Calculated properties

In3Se4 (No. 166), wavelength: 633, thickness: 10
functional: r2SCAN+rVV10, from the optical spectrum
plasma energy of the free electrons: 3.38 eV

PdIn (Pm-3m)
functional: r2SCAN, from the optical spectrum
plasma energy of the free electrons: 7.99 eV

Ca3YCu4O8 (No. 139)
functional: r2SCAN, from the optical spectrum
plasma energy of the free electrons: 2.90 eV

In3S4 (No. 227)
functional: r2SCAN, from the optical spectrum
plasma energy of the free electrons: 3.54 eV

TiAl3 (No. 139)
functional: r2SCAN, from the optical spectrum
plasma energy of the free electrons: 3.34 eV

Li2MgB3 (No. 194)
functional: r2SCAN, from the optical spectrum
plasma energy of the free electrons: 6.55 eV

LiTi2O4 (No. 44)
functional: r2SCAN, from the optical spectrum
plasma energy of the free electrons: 2.98 eV

Ba4O3 (R-3m)
functional: r2SCAN, from the optical spectrum
plasma energy of the free electrons: 2.39 eV

NiPtAl2Si2 (No. 115)
functional: r2SCAN, from the optical spectrum
plasma energy of the free electrons: 6.18 eV

Na2PdAu3 (R-3m)
functional: r2SCAN, from the optical spectrum
plasma energy of the free electrons: 4.79 eV

MgGa5O8 (P4332)
functional: r2SCAN, from the optical spectrum
plasma energy of the free electrons: 2.91 eV

CaNd3Sc4Te8 (No. 166)
functional: r2SCAN, from the optical spectrum
plasma energy of the free electrons: 3.92 eV

Sc4TaN5 (No. 87)
functional: r2SCAN, from the optical spectrum
plasma energy of the free electrons: 5.18 eV

Ti10O13N3 (No. 8)
functional: r2SCAN, from the optical spectrum
plasma energy of the free electrons: 2.56 eV

Sc11ZrO16 (I4/mmm)
functional: r2SCAN, from the optical spectrum
plasma energy of the free electrons: 3.25 eV

LuCu (Pm-3m), wavelength: 555, thickness: 10
functional: PBEsol, from the optical spectrum
plasma energy of the free electrons: 5.52 eV